r2SCAN meta-GGA predicts that C2 Ce1 Ru1 in Cmcm, orthorhombic has a formation enthalpy of -0.31 eV per atom. DFT (PBEsol) predicts that Li1 Sr1 Tl1 in P6$_{3}$/mmc, hexagonal has a formation enthalpy of -0.29 eV per atom. r2SCAN meta-GGA gives Au1 O6 Pd2 Zn1 in Cmmm, orthorhombic a formation enthalpy of -0.63 eV per atom. r2SCAN meta-GGA gives H6 Ir1 Li2 Ni1 in Fm-3m, cubic a formation enthalpy of -0.32 eV per atom. optB86b-vdW gives Al1 In1 P2 S8 in P222, orthorhombic a formation enthalpy of -0.43 eV per atom. r2SCAN meta-GGA gives Ca1 O4 S1 in I4$_{1}$/a, tetragonal a formation enthalpy of -2.34 eV per atom. In experiments on Ca1 O4 S1 (anhydrite, Cmcm), the formation enthalpy is -1434.5 kJ/mol (298 K). r2SCAN meta-GGA gives Zn(HCO$_{2}$)(OH) in Cc, monoclinic a formation enthalpy of -1.12 eV per atom. r2SCAN meta-GGA gives Zr2InC MAX phase in P63/mmc a formation enthalpy of -0.83 eV per atom.